CoTaSe4 (space group Pmn21, #31)
functional: r2SCAN+rVV10
mass density: 7.36 g/cm3